Simulation summary

## Sn3SiO8 (Immm)
GGA-PBEsol results
static dielectric constant: 14.7

## As2In3Sb (#119)
PBE0 results
remark: doubtful: the run may have ended in a false, metastable or unconverged electronic or spin state
calculated band gap: 0.26 eV

## ScAl2N3 (I-4m2), -0.5% uniaxial strain along [110]
GGA-PBEsol results
volume: 11.7 Å³ per atom

## GeSi3Ta2 (#99), keeping the W2GeSi3 lattice
GGA-PBE results
calculated band gap: 0.00 eV
expt.: unstrained TaGe0.5Si1.5 (alloy): band gap 0 eV (metallic, no gap)

## zinc-blende boron nitride, +1% isotropic strain within the (001) plane
GLLB-SC results
calculated band gap: 6.30 eV
expt.: unstrained BN (cubic, F-43m): band gap 6.1 eV

## CTiZr (#160)
r²SCAN results
formation energy: -0.74 eV per atom

## zinc-blende ZnSe (F-43m), +1.5% biaxial strain in the (001) plane
GGA-PBE results
hole mass (harmonic mean over directions): 0.227 m_e
energy relative to the unstrained cell: 2.387 meV/atom
mean in-plane stress, positive in tension: 1.057 GPa
expt.: unstrained ZnSe (zincblende, F-43m): hole mass 0.6 m_e

## C2CaCdO6 (#148)
PET-OMat-S (machine-learned potential) results
volume: 12.4 Å³ per atom

## hexagonal lithium phosphide
PET-OMAD-S (machine-learned potential) results
shear modulus (Hill average): 34.17 GPa
Young's modulus (Hill average): 79.71 GPa
elastic constant C11: 98.85 GPa
elastic constant C12: 21.87 GPa
elastic constant C13: 1.81 GPa
elastic constant C33: 109.7 GPa

## Mo2Ti (#139)
PET-OMat-S (machine-learned potential) results
remark: without LO-TO splitting
highest zone-center phonon frequency: 252 cm⁻¹

## Si4VW (#123)
r²SCAN results
lowest optical phonon at the zone centre (negative if imaginary): 198.9 cm⁻¹

## half-Heusler titanium cobalt antimonide (#216), at 2 GPa
LDA results
volume: 15.8 Å³ per atom

## CuAu-ordered GaInSb2 (#115)
LDA results
volume: 30.3 Å³ per atom

## beryllium tungstate (#216)
r²SCAN results
density: 3.550 g/cm³
mean distance to the nearest neighbour: 1.642 Å
lattice constant a: 7.833 Å
mean distance from the W site to its 4 nearest neighbours: 1.777 Å

## C4NbTa3 (#123)
GGA-PBEsol results
density of states within about 0.2 eV of the Fermi level: 0.308 states/eV per atom
shear modulus (Hill average): 215.3 GPa
Young's modulus (Hill average): 533.3 GPa
elastic constant C11: 611.8 GPa
elastic constant C12: 278.4 GPa
elastic constant C13: 124.3 GPa

## MgO3Zn2 (#139)
MS2 results
remark: doubtful
hole mass (harmonic mean over directions): 0.820 m_e